Computed values

formula & case & functional & remark & shortest H(adsorbate)-Ta(surface) bond length [Å] \\
\hline
AlHMe2 adsorbed on bare cubic TaN(100), distorted & undissociated, 0.65 molecules/nm² & rev-vdW-DF2 & the thin slab distorts; the surface is metastable, as it has a lower form & 1.94 \\